r²SCAN gives Ba$_4$IrAg$_2$ (C2/m, #12) a single-crystal elastic constant C11 of 42.0 GPa, a single-crystal elastic constant C12 of 18.7 GPa, a single-crystal elastic constant C13 of 15.9 GPa, a single-crystal elastic constant C22 of 40.1 GPa, a single-crystal elastic constant C23 of 15.6 GPa and a single-crystal elastic constant C33 of 23.0 GPa.